DFT results

Within r2SCAN on HSE06 geometries, Sc on Si's site next to a vacancy of C in 4H-SiC (P63mc) (4H polytype, charge -2, spin 1/2, on the hexagonal site of C and the quasi-cubic site of Si, about Cs symmetry, nucleus: Si with 3 C at 1.91 to 1.92 Å, 2.67 Å from the atom with the most spin) (remark: the isotropic part lacks core polarization) is found to have a Si-29 contact hyperfine constant of 27.9 MHz and an axial component b of the ²⁹Si hyperfine tensor (A∥ = a + 2b) of 1.24 MHz.